Computed values

Compound, Space group, Case, Functional, Remark, Surface energy [J/m2]
NbRu4CuAl4, Amm2, "(010) surface, 4.2 Å film", BEEF-vdW, doubtful: it includes the strain energy of another functional's geometry, 2.16